- monoclinic Ba4 La1 O12 Pt3 (C2/m): r2SCAN n(Pt 5d) per atom summed over filled states 7.5, occupied Pt 5d band center relative to the Fermi level -3.95 eV, n(O 2p) per atom summed over filled states 5.0, occupied O 2p band center relative to the Fermi level -2.89 eV
- YbAg2 (Imma): r2SCAN hyperbolic window width 0.00 eV, mean imaginary part of the interband dielectric function from 800 to 2500 nm 47
- hexagonal Dy1 Pd1 Zn1 (P-62m): r2SCAN (remark: metallic, and in good metals electrons carry most of the heat) electronic thermal conductivity from the Wiedemann–Franz law at 300 K 14 W/m·K, B/G ratio 3.73, compressional wave velocity 3.73 km/s, transverse sound velocity 1.66 km/s, mean acoustic wave velocity 1.87 km/s, Debye temperature θD 208 K, lower limit of lattice thermal conductivity 0.55 W/m·K
- Hf3GaC (Cmcm): r2SCAN incompressibility 157 GPa